Simulation summary

heavily indium-doped ZnTe (F-43m, 1.1×10²¹ dopant atoms/cm³ on 6.25% of the zinc sites), periodically repeated neutral impurity, at the pure host's r2SCAN+rVV10 lattice constants, SOC not included by LAK on r2SCAN geometries (remark: not checked against measurements; its carriers are neither clearly free nor bound) -> host-core-aligned shift of the valence band maximum (VBM) with doping 0.010 eV, spectral weight retained by the valence band edge 98 %, atom-projected weight of In at the valence band edge EV 0.8 %, minority-spin VBM minus majority-spin VBM 0.022 eV
P63mc GaN containing 2.7×10²¹ cm⁻³ of Zr_Ga substitutional defects (6.25% of Ga sites), periodic neutral impurities, r2SCAN lattice of the undoped host, spin-orbit coupling neglected by HSE06 on r2SCAN geometries (remark: not checked against measurements; dopant states pin the Fermi level, so the carrier count is an estimate) -> host-core-aligned shift of the valence band maximum (VBM) with doping -0.140 eV, spectral weight retained by the valence band edge 85 %, atom-projected weight of Zr at the valence band edge EV 0.3 %, doping-induced conduction band edge shift (aligned at the host cores) -0.201 eV, Bloch spectral weight of the CB edge 95 %, Zr-projected weight of the conduction-band edge 0.9 %
Al-doped InAs (F-43m, 5.6×10²⁰ cm⁻³, 3.12% of In sites substituted), periodically repeated neutral impurity, at the pure host's r2SCAN+rVV10 lattice constants, SOC not included by TASK on r2SCAN geometries (remark: not checked against measurements) -> host-core-aligned shift of the valence band maximum (VBM) with doping -0.023 eV, spectral weight retained by the valence band edge 99 %, atom-projected weight of Al at the valence band edge EV 0.3 %, doping-induced conduction band edge shift (aligned at the host cores) 0.021 eV, Bloch spectral weight of the CB edge 100 %, Al-projected weight of the conduction-band edge 1.0 %
anatase TiO2 (I41/amd) with Ta/(Ta+Ti) = 1.56% (4.6×10²⁰ cm⁻³), periodic neutral impurities, r2SCAN lattice of the undoped host, spin-orbit coupling neglected by LAK on r2SCAN geometries (remark: not checked against measurements) -> host-core-aligned shift of the valence band maximum (VBM) with doping -0.026 eV, spectral weight retained by the valence band edge 100 %, atom-projected weight of Ta at the valence band edge EV 0.0 %, doping-induced conduction band edge shift (aligned at the host cores) 0.009 eV, Bloch spectral weight of the CB edge 100 %, Ta-projected weight of the conduction-band edge 0.6 %
heavily thallium-doped GaAs (F-43m, 1.4×10²¹ dopant atoms/cm³ on 6.25% of the gallium sites), periodic neutral impurities, r2SCAN lattice of the undoped host, spin-orbit coupling neglected by HSE06 on r2SCAN geometries (remark: not checked against measurements) -> host-core-aligned shift of the valence band maximum (VBM) with doping 0.059 eV, spectral weight retained by the valence band edge 96 %, atom-projected weight of Tl at the valence band edge EV 2.9 %, doping-induced conduction band edge shift (aligned at the host cores) -0.018 eV, Bloch spectral weight of the CB edge 100 %, Tl-projected weight of the conduction-band edge 4.0 %
4H-SiC:Ti (P63mc, 1.56% of Si sites, [Ti] = 7.6×10²⁰ cm⁻³), neutral impurity under periodic boundary conditions, cubic-like (k) site surrounded by 4 C, site-symmetry group 3m, cell held at the undoped r2SCAN lattice, without spin-orbit coupling by DFT-r2SCAN (remark: not checked against measurements; another form is close in energy, and other methods may prefer it) -> host-core-aligned shift of the valence band maximum (VBM) with doping -0.045 eV, spectral weight retained by the valence band edge 97 %, atom-projected weight of Ti at the valence band edge EV 0.9 %, doping-induced conduction band edge shift (aligned at the host cores) -0.049 eV, Bloch spectral weight of the CB edge 82 %, Ti-projected weight of the conduction-band edge 13 %
GaSb (F-43m) with Hg on 3.12% of the Ga sites (5.5×10²⁰ cm⁻³), periodic array of neutral dopants, at the undoped r2SCAN+rVV10 lattice, no spin-orbit coupling by LAK on r2SCAN geometries (remark: not checked against measurements) -> host-core-aligned shift of the valence band maximum (VBM) with doping 0.129 eV, spectral weight retained by the valence band edge 93 %, atom-projected weight of Hg at the valence band edge EV 2.8 %, doping-induced conduction band edge shift (aligned at the host cores) 0.045 eV, Bloch spectral weight of the CB edge 97 %, Hg-projected weight of the conduction-band edge 0.4 %
S-doped BAs (F-43m, 5.7×10²⁰ cm⁻³, 1.56% of As sites substituted), periodic neutral impurities, r2SCAN lattice of the undoped host, spin-orbit coupling neglected by LAK on r2SCAN geometries (remark: not checked against measurements) -> host-core-aligned shift of the valence band maximum (VBM) with doping -0.039 eV, spectral weight retained by the valence band edge 99 %, atom-projected weight of S at the valence band edge EV 0.4 %, doping-induced conduction band edge shift (aligned at the host cores) -0.075 eV, Bloch spectral weight of the CB edge 95 %, S-projected weight of the conduction-band edge 4.6 %
Pb-doped SiGe (F-43m, 3.7×10²⁰ cm⁻³, 1.56% of Si sites substituted), ordered alloy, periodic dopants in charge state q = 0, undoped lattice parameters from r2SCAN, w/o SOC by DFT-r2SCAN (remark: not checked against measurements) -> host-core-aligned shift of the valence band maximum (VBM) with doping 0.034 eV, spectral weight retained by the valence band edge 97 %, atom-projected weight of Pb at the valence band edge EV 2.4 %, doping-induced conduction band edge shift (aligned at the host cores) -0.001 eV, Bloch spectral weight of the CB edge 98 %, Pb-projected weight of the conduction-band edge 1.0 %
Ti-substituted 2H-MoSe2 (P63/mmc, 4.17% of Mo replaced, N_Ti = 6.7×10²⁰ cm⁻³), layered crystal in bulk form, neutral dopant superlattice, r2SCAN+rVV10 cell parameters of the undoped host, SOC excluded by LAK on r2SCAN+rVV10 geometries (remark: not checked against measurements) -> host-core-aligned shift of the valence band maximum (VBM) with doping 0.139 eV, spectral weight retained by the valence band edge 86 %, atom-projected weight of Ti at the valence band edge EV 4.7 %, doping-induced conduction band edge shift (aligned at the host cores) 0.053 eV, Bloch spectral weight of the CB edge 96 %, Ti-projected weight of the conduction-band edge 0.4 %